Computed values

At the GGA-PBE level, tetragonal VNbO₄ in P4̄m2 (on the lattice of AlNbO4) shows a density of states within about 0.2 eV of the Fermi level of 0.196 states/eV per atom, a spin polarisation near the Fermi level of 81.27 % and a largest spin moment on one atom of 1.917 μB.
At the LDA level, tetragonal CdSnSSe in P4/mmm shows a density of states within about 0.2 eV of the Fermi level of 0.196 states/eV per atom and a mean Fermi velocity of 7.364 10⁵ m/s.
According to PW91, cubic KPtIn in F4̄3m has a density of states within about 0.2 eV of the Fermi level of 0.471 states/eV per atom and a mean Fermi velocity of 4.544 10⁵ m/s.
According to LDA, hexagonal MoSnSe₄ in P6̄m2 has a density of states within about 0.2 eV of the Fermi level of 0.325 states/eV per atom.
According to GGA-PBEsol, monoclinic FeOsBi₂I₂ in P2/m (+3% biaxial strain in the (100) plane) (remark: doubtful) has a density of states within about 0.2 eV of the Fermi level of 0.729 states/eV per atom, a spin polarisation near the Fermi level of -2.51 %, a largest spin moment on one atom of 1.233 μB and an energy relative to the unstrained cell of 14.70 meV/atom.
At the r²SCAN level, monoclinic ZrNb₃C₂N₂ in Pm shows a density of states within about 0.2 eV of the Fermi level of 0.530 states/eV per atom.
According to LDA, trigonal SbBP₂ in P3m1 has a density of states within about 0.2 eV of the Fermi level of 0.365 states/eV per atom and a mean Fermi velocity of 7.449 10⁵ m/s.
According to GGA-PBE, tetragonal CuIn₄ in I4/mmm has a density of states within about 0.2 eV of the Fermi level of 0.403 states/eV per atom.
At the GGA-PBEsol level, cubic Sc₃InB in Pm3̄m (on the lattice of Sc3InN) shows a density of states within about 0.2 eV of the Fermi level of 0.930 states/eV per atom, a shear modulus (Hill average) of 69.38 GPa, a Young's modulus (Hill average) of 177.4 GPa, an elastic constant C11 of 226.6 GPa, an elastic constant C12 of 87.06 GPa and an elastic constant C44 of 69.14 GPa.
According to vdW-DF-cx, monoclinic TiTaRu₂Si₄ in P2/m (on the lattice of TiTaNi2Si4) has a density of states within about 0.2 eV of the Fermi level of 0.640 states/eV per atom.
According to PW91, HfTi3Si2Ge2 in Pm has a density of states within about 0.2 eV of the Fermi level of 0.306 states/eV per atom.
According to r²SCAN, monoclinic ordered TiSi₀.₇₅Ge₀.₂₅ in P2/m has a density of states within about 0.2 eV of the Fermi level of 0.477 states/eV per atom.
According to GGA-PBEsol, cubic Sc₃CdB in Pm3̄m (at 6 GPa) has a density of states within about 0.2 eV of the Fermi level of 1.576 states/eV per atom.
According to GGA-PBEsol, B2 NiBe has a density of states within about 0.2 eV of the Fermi level of 0.482 states/eV per atom, a mean Fermi velocity of 4.552 10⁵ m/s, a Drude plasma energy (mean over directions) of 6.583 eV and a resistivity times mean free path, ρλ (mean over directions) of 6.650 10⁻¹⁶ Ω m².
According to r²SCAN, B2 PtMn (remark: not the ground state) has a density of states within about 0.2 eV of the Fermi level of 0.435 states/eV per atom, a mean Fermi velocity of 7.646 10⁵ m/s, a spin polarisation near the Fermi level of -32.68 % and a largest spin moment on one atom of 3.981 μB. Measurements on PtMn (P4/mmm) find an ordered moment of 4.3 μB (for Mn, neutron diffraction).
At the GGA-PBE level, hexagonal Pd₃Sn in P6̄m2 (+1.2% biaxial strain in the (0001) plane) (remark: doubtful) shows a density of states within about 0.2 eV of the Fermi level of 0.798 states/eV per atom.
At the r2SCAN+rVV10 level, tetragonal HfTlAlAs₂ in P4̄m2 shows a density of states within about 0.2 eV of the Fermi level of 0.657 states/eV per atom.
At the LDA level, orthorhombic Ni₃Ag₂CuSn₂ in Pmm2 shows a density of states within about 0.2 eV of the Fermi level of 0.502 states/eV per atom.
At the PW91 level, Ta2Nb3N5 in P-6m2 (-0.75% biaxial strain in the (0001) plane) (remark: doubtful) shows a density of states within about 0.2 eV of the Fermi level of 0.074 states/eV per atom.
At the MS2 level, trigonal TaNbCN in P3m1 shows a density of states within about 0.2 eV of the Fermi level of 0.588 states/eV per atom.
At the MS2 level, tetragonal Ti₂AgAl in P4/mmm (on the lattice of Ti2RuAl) shows a density of states within about 0.2 eV of the Fermi level of 0.987 states/eV per atom and a mean Fermi velocity of 1.900 10⁵ m/s.
At the rSCAN level, L12 LuPt₃ shows a density of states within about 0.2 eV of the Fermi level of 0.650 states/eV per atom and a mean Fermi velocity of 4.173 10⁵ m/s.
According to AM05, tetragonal VMnZn₆ in P4/mmm (-2.4% biaxial strain in the (001) plane) (remark: doubtful) has a density of states within about 0.2 eV of the Fermi level of 0.427 states/eV per atom, a spin polarisation near the Fermi level of 3.99 % and a largest spin moment on one atom of 2.323 μB.
At the GGA-PBE level, SmPtSi3 in I4mm shows a density of states within about 0.2 eV of the Fermi level of 1.772 states/eV per atom, a spin polarisation near the Fermi level of 83.52 % and a largest spin moment on one atom of 5.391 μB.